DFT results

According to transition-state theory on rev-vdW-DF2//r2SCAN+rVV10 (no better than guessing on published processes), the initial uptake of HfCl4 after the inhibitor (dimethylamino)trimethylsilane (100 Pa; a full layer wherever it stays) on clean Cu(111) compared with amorphous HfO2 with an OH density of 6.7 nm⁻² (at 10 Pa precursor) (remark: this method missed its lab check on sticking probabilities; first steps on ideal surfaces, not a film's selectivity; one patch of a glass that a learned potential made; the limits are for a further step that takes 1 s or no time; this approach missed its lab check on selectivity; uptake on HfO2 may be too high) has a lower bound on the orders of magnitude by which uptake is faster on Cu(111) than on HfO2 at 150 °C of -7.7, a lower bound on the orders of magnitude by which uptake is faster on Cu(111) than on HfO2 at 250 °C of -8.3, an upper limit of the log10 uptake-rate ratio Cu(111)/HfO2 at 150 °C of 6.7 and an upper limit of the log10 uptake-rate ratio Cu(111)/HfO2 at 250 °C of 6.5.